{"formula": "hydroxylated (101) surface of α-cristobalite SiO2, 4.9 OH nm⁻², all single silanols", "case": "reaction O-Co(iPr-amd)* + N2H4 → O-Co(NHNH2)* + HiPr-amd (co-reactant's ligand exchange; following O-H* + Co(iPr-amd)2 → O-Co(iPr-amd)* + HiPr-amd; the grafted Co is bonded to one O and one OH of the surface; iPr-amd = N,N'-diisopropylacetamidinato), 1.63 nm² supercell", "xc": "ωB97M-V//r²SCAN+rVV10", "remark": "not checked against measurements; the reference surface isn't in its lowest form; the reference surface relaxed to a lower form", "energy of adsorption before reaction, with negative values for bound states [eV]": -1.30, "energy change on going from the separated reactants to the separated products [eV]": 0.81, "reaction energy for the lowest-energy site found, between separated reactants and separated products [eV]": 0.61, "reaction energy to the adsorbed product state, referenced to the separated reactants, before desorption [eV]": -1.03, "E_des of the gaseous product [eV]": 1.83}
{"formula": "a-In-Ga-O (cation ratio In:Ga = 1:2)", "case": "In atom (bonded to 6 O; to 5 O without the defect; 2.55 Å from the defect) at interstitial H (charge +1; as a hydroxyl; nearest metals Ga at 2.3 Å, In at 2.6 Å, In at 2.6 Å, Ga at 2.7 Å and Ga at 2.7 Å)", "xc": "DFT-r2SCAN", "remark": "not checked against measurements; a learned potential made the glass; without the cell's charged background, about 0.2 eV higher per unit of positive charge; with the core hole its sign may differ", "In 1s binding energy shift in the initial-state approximation, relative to the In mean in the pristine film [eV]": 0.09, "initial-state In 1s core-level binding energy shift relative to the same atom in the defect-free structure [eV]": 0.22}
{"formula": "ZrB2", "sg": "P6/mmm", "case": "Mn on B's site", "xc": "optB86b-vdW on r²SCAN geometries", "remark": "not checked against measurements; may not be converged with the cell's size", "solution energy of Mn relative to bulk Mn and bulk B [eV]": 4.79}
{"formula": "a-In-Zn-O (cation ratio In:Zn = 1:1)", "case": "O atom (bonded to 1 In and 2 Zn; 3.20 Å from the defect) at an O vacancy (charge +2; the missing O was bonded to 1 In and 2 Zn; nearest metals Zn at 2.1 Å, Zn at 2.1 Å, In at 2.5 Å, In at 3.4 Å and Zn at 3.5 Å)", "xc": "LAK on r²SCAN geometries", "remark": "such values missed their lab check; a learned potential made the glass", "NQCC C_Q for ¹⁷O [MHz]": -3.08}
{"formula": "atomic Si adsorbed on Si-terminated NbSi2(10-12) precovered with 3.9 N per nm²", "case": "supercell area of 1.53 nm²", "xc": "rev-vdW-DF2", "remark": "this method missed its lab check on clean surfaces; the surface itself rearranges; the layer rearranges into a lower form than its reference; the search may have missed a lower arrangement of the layer", "formation energy referenced to gas-phase SiH4 and H2 [eV]": 0.04, "ΔE_ads relative to the clean surface (positive = weaker adsorption) [eV]": 0.37}
{"formula": "clean β-Mo2N(001) slab", "case": "ordered monolayer of the thiol C18H38S (R-SH → RS* + ½ H2, R = octadecyl), grafting density 3.69 molecules/nm², 2 per simulation cell", "xc": "optB88-vdW on rev-vdW-DF2 geometries", "remark": "not checked against measurements; r2SCAN+rVV10's magnetism here may be an artefact; the uncoated surface has a lower, rebuilt form", "energy change per molecule on reaction of the gas with the uncoated surface (negative if energy is released) [eV]": -4.18}
{"formula": "β-Si3N4(0001) with 6.0 NH2 and 6.0 NH per nm²", "case": "etch step (*N)2(*NH)Si(CF3) + H2O(g) → (*N)2(*NH)Si(OH) + CHF3(g) (H2O replacing CF3), 1.50 nm² cell", "xc": "r²SCAN+rVV10", "dipole moment change Δμ_z per cell (z pointing out of the surface, after minus before the step, any volatile product removed) [e Å]": 0.12}
{"formula": "ordered Hf0.5Zr0.5O2", "sg": "Pc, monoclinic", "case": "scandium–vacancy defect pair (Sc_Hf–V_O), O site, 2 Hf + 1 Zr neighbours at a mean 2.11 Å, net moment 1 μB at charge -2 and 0 μB at charge -3, metastable form at charge -2", "xc": "DFT-HSE06", "remark": "the pair isn't bound at some charges; the host also self-traps holes; such values missed their lab check", "full width at half maximum of the emission band at 0 K for hole capture at charge -3 [eV]": 0.42}
{"formula": "4H-CSi", "case": "boron–beryllium defect pair (B_Si–Be_Si), 4H polytype, charge 0, spin 1/2, on the hexagonal site of Si and the hexagonal site of Si, about C1 symmetry, nucleus: Si with 4 C at 1.86 to 1.93 Å, 1.86 Å from the atom with the most spin", "xc": "PBEsol on HSE06 geometries", "remark": "the cell is far too small for this state; the isotropic part lacks core polarization", "isotropic hyperfine constant a(²⁹Si) [MHz]": 4.50, "axial component b of the ²⁹Si hyperfine tensor (A∥ = a + 2b) [MHz]": -0.63}
{"formula": "ferroelectric orthorhombic HfO2", "case": "tungsten replacing hafnium, total magnetic moment 2 μB for q = -2 and 1 μB for q = -3", "xc": "DD-r²SCAN", "remark": "one charge is never the lowest (negative U)", "configuration-coordinate difference ΔQ between the q = -2 and q = -3 equilibrium geometries [amu^½ Å]": 7.56, "maximum ionic displacement between the -2 and -3 charge states [Å]": 0.38}
{"formula": "clean rhenium (0001) surface", "case": "ordered monolayer of the carboxylic acid C19H38O2 (R-COOH → RCOO* + ½ H2, R = octadecyl), grafting density 3.81 molecules/nm², 1 per simulation cell", "xc": "rev-vdW-DF2", "remark": "this kind of calculation missed its lab check; such tilts were far too large", "tail-group tilt (from surface normal) [deg]": 48}
{"formula": "pre-reaction complex of the gas-phase ligand exchange SiH2ClCH3 + AlH3 → SiH3Cl + AlH2(CH3)", "case": "multiplicity = 1", "xc": "ωB97X-D3(BJ)", "r_Al–C (bond formed during the reaction) [Å]": 3.71, "MBO of the Al–C bond that forms in the reaction": 0.00}